Calculated properties

With HSE06 hybrid DFT, we obtain for C substituting for O (next to 4 La) in La2Zr2O7 (Fd-3m) (1 in 28) a net spin moment of the cell of 2 μB and a largest spin moment on one atom of 1.304 μB.
With GGA-PBEsol, we obtain for a substitutional hafnium impurity at the zirconium site (HfZr) in NZn₃Zr₃ (Fd3̄m) (1 in 12) a density of states within about 0.4 eV of the Fermi level of 0.641 states/eV per atom.
With HSE06 hybrid DFT, we obtain for MoRu3 (P63/mmc) a formation energy of -0.1 eV/atom.
Calculations on a neutral titanium antisite on the aluminum site (TiAl) in AlCoTi (Cmcm) (36-atom cell) with HSE12s yield a density of states within about 0.4 eV of the Fermi level of 0.425 states/eV per atom.
Calculations on a neutral nickel antisite on the aluminum site (NiAl) in AlMgNi₂ (Fm3̄m) (32-atom cell, from the pure elements) with r2SCAN-L (remark: doubtful: it includes the strain energy of another functional's geometry) yield a formation energy of 1.6 eV.
With DD-RSH-CAM, we obtain for a substitutional copper impurity at the germanium site (CuGe) (4-fold site) in titanite-type CaGe₂O₅ (C2/c) (1 in 8) a calculated gap between filled and empty levels of 3.519 eV, a net spin moment of the cell of 3 μB and a largest spin moment on one atom of 1.035 μB.
With SOGGA, we obtain for a (001) slab of CoPd₂ (I4/mmm) (5.5 Å film) a work function of 4.8 eV.
With HSE06 hybrid DFT, we obtain for a (110) slab of Hf₅Mn₄Ru (P4/mmm) (8.9 Å film) (remark: doubtful: it includes the strain energy of another functional's geometry) a surface energy of 1.7 J/m2.
Calculations on a (010) slab of As₂CoRh (P2₁/m) (3.5 Å film) with r2SCAN-L (remark: doubtful) yield a density of states within about 0.2 eV of the Fermi level of 0.625 states/eV per atom.
Calculations on a (100) slab of Cl₅Cs₂Ni (I4mm) (10.8 Å film) with GGA-PBEsol yield a net magnetic moment of 0.1 μB/atom.
With PBEsol+DMFT, we obtain for MoTaW₃ (Fmm2) a largest lasting moment of a d shell in the paramagnet of 0.061 μB, a largest instantaneous moment of a d shell of 1.732 μB and a mass enhancement of the quasiparticles of 1.020.
Calculations on the (100) surface of Ir3Zn7 (C2/m) (20.0 Å film) with BEEF-vdW (remark: doubtful: it includes the strain energy of another functional's geometry) yield a surface energy of 1.6 J/m2.
With TM, we obtain for BCPd₆ (P312) a volume of 13 Å³/atom.
With r2SCAN meta-GGA, we obtain for a substitutional gadolinium impurity at the lanthanum site (GdLa) in LaNi₄Y₂Zn₂ (C2/m) (1 in 4) a substitution energy of 0.1 eV.
In the lab, Si2Ti (Fddd) shows a work function of 3.95 eV. Calculations on a (110) slab of C54-Si₂Ti (4.1 Å film) with DFT-LDA (remark: doubtful) yield a work function of 4.0 eV.
With PET-OMat-S+D3(BJ) (machine-learned potential), we obtain for a neutral sulfur vacancy (VS) in PdS₄Zr₂ (I4₁/amd) (28-atom cell, from the pure elements) a formation energy of 3.8 eV.
Calculations on a substitutional tantalum impurity at the zirconium site (TaZr) in CoFeInZr (F4̄3m) (25% Ta) with optB88-vdW yield a density of states within about 0.4 eV of the Fermi level of 0.748 states/eV per atom.
With GGA-PBEsol, we obtain for Co₄Mg₆Sc₃Y (Cm) a volume of 19 Å³/atom.
With GGA-PBEsol, we obtain for a substitutional zinc impurity at the indium site (ZnIn) in AgIn₂SbTe₂ (Cm) (1 in 12) a substitution energy of 0.1 eV.
With GGA-PBEsol, we obtain for beta-Bi₂Rh a density of states within about 0.4 eV of the Fermi level of 0.349 states/eV per atom.
With BEEF-vdW, we obtain for Mg2VO4 (Fd-3m) a density of states within about 0.4 eV of the Fermi level of 0.371 states/eV per atom, a spin polarisation near the Fermi level of 99.99 % and a largest spin moment on one atom of 0.972 μB.
With BEEF-vdW, we obtain for a (112̄0) slab of C₃Hf₂Ta₂ (R3m) (8.0 Å film) a density of states within about 0.2 eV of the Fermi level of 0.623 states/eV per atom.
With r2SCAN+rVV10, we obtain for a freestanding sheet of In₂Se₃Zr (P2₁/m) (2 layers) an ionization energy of 4.2 eV.
With GGA-PBEsol, we obtain for a (100) slab of In₄SbSe₃ (I4/mmm) (5.9 Å film) a surface energy of 0.2 J/m2.
Calculations on InTi₅ (P6̄2m) with MACE-MPA-0 (machine-learned potential) yield a shear modulus (Hill average) of 32.63 GPa, a Young's modulus (Hill average) of 89.17 GPa, an elastic constant C11 of 156.1 GPa, an elastic constant C12 of 113.1 GPa, an elastic constant C13 of 71.20 GPa and an elastic constant C33 of 179.8 GPa.
With rVV10, we obtain for a freestanding sheet of Ni₂TaTe₂ (Pnma) (2 layers) a cleavage energy of 0.5 J/m2.
Experiment gives MgO (Fm-3m) a refractive index of 1.74 (mean index). With HSE06+BSE, we obtain for periclase (MgO) a reflectance at 589 nm of 8.103 % and a refractive index at 589 nm of 1.796.
Calculations on a neutral oxygen vacancy (Vac_O) (next to 1 Mo and 1 V) in MoO₁₀TiV₂ (P4) (28-atom cell) with GGA-PBEsol (remark: doubtful: the moment doesn't fit the electron count, so bands are partly filled on this k-mesh) yield a net spin moment of the cell of 1.085 μB and a largest spin moment on one atom of 0.307 μB.
Calculations on Au₂MnZn (Fm3̄m) with GGA-PBEsol yield a density of states within about 0.4 eV of the Fermi level of 0.443 states/eV per atom, a spin polarisation near the Fermi level of -32.90 %, a largest spin moment on one atom of 3.722 μB, a magnetocrystalline anisotropy (positive for an easy axis) of 0.000 meV/atom, a magnetocrystalline anisotropy per volume (positive for an easy axis) of 0.000 MJ/m³ and an orbital moment of the most magnetic element of -0.028 μB.
Calculations on a (100) slab of Co₂Ni₅Pd₂ (C2/m) (5.1 Å film) with r2SCAN meta-GGA yield a net magnetic moment of 1.0 μB/atom.
Calculations on Y3SnTe2 (C2/m) with GGA-PBEsol yield a density of states within about 0.4 eV of the Fermi level of 0.342 states/eV per atom.
With MS0, we obtain for a (001) slab of tetragonal C₂Y (9.2 Å film) a density of states within about 0.2 eV of the Fermi level of 0.363 states/eV per atom.